First-principles data

| formula | space group | system | theory | result |
|---|---|---|---|---|
| CoFe2Mn2 | R-3m | - | r2SCAN | net spin moment 2.89 Bohr magnetons per atom |
| Ti4Cr2InGe | P-4m2 | (112) surface | r2SCAN | surface energy 1.70 J/m2 |
| ZnMoO4 | P2/c | - | r2SCAN | shear elastic modulus 38 GPa; Young's modulus E 104 GPa |
| W4TiSi3 | I4/mcm | - | derived from r2SCAN and from the RPA on formation and cohesion (on r2SCAN's orbitals) | absolute difference between the RPA and DFT formation energies 0.06 eV atom⁻¹ |
| FeCsSe2 | C2/c | (111) face | r2SCAN+rVV10 | WF 4.02 eV |
| Sn2SrSb2As4 | P-3m1 | - | r2SCAN | net spin moment 0.00 Bohr magnetons per atom |
| MnSO4F | P-1 | - | r2SCAN+U | volume per atom 12.2 Å³/atom |
| CuFeB2O6 | R-3 | - | r2SCAN+U | net spin moment 0.30 Bohr magnetons per atom |
| Mn3SiB | Pm-3m | (100) face | r2SCAN | surface energy 1.18 J/m2 |
| As2TeSeS | P2_1/c | (010) face | r2SCAN+rVV10 | ionization potential 5.24 eV |
| SnSiSe3 | Ibam | - | rev-vdW-DF2 | D_calc 4.30 g/cc; ΔE vs. competing phases 54 meV per atom |
| Ti2Si2O7 | Fdd2 | - | r2SCAN+U | volume per atom 11.0 Å³/atom |
| Sc2Mg2Te5 | C2/c | - | r2SCAN+rVV10 | formation energy -1.22 eV atom⁻¹ |
| WTaCuO7 | P2_1 | - | r2SCAN+rVV10 | formation energy -2.12 eV atom⁻¹ |
| Zn2Fe8Nb2Sc3 | I-4 | - | r2SCAN | D_calc 6.85 g/cc; ΔE vs. competing phases 93 meV per atom; atomization energy per atom 4.42 eV atom⁻¹; N(E_F) 0.77 per eV per atom |
| PbZr3C2 MAX phase | - | spin-restricted | r2SCAN | formation energy -0.88 eV atom⁻¹ |